Simulation summary

r²SCAN gives SrMg2ZnGa [I4mm] (remark: metallic, and in good metals electrons carry most of the heat) a Pugh's ratio B/G of 2.66, a longitudinal sound velocity v$_L$ of 4.11 km s⁻¹, a S-wave velocity V$_S$ of 2.05 km s⁻¹, a Debye sound velocity v$_D$ of 2.30 km s⁻¹, a T$_{Debye}$ of 238 K and a minimum lattice thermal conductivity κ$_{min}$ of 0.55 W m⁻¹ K⁻¹.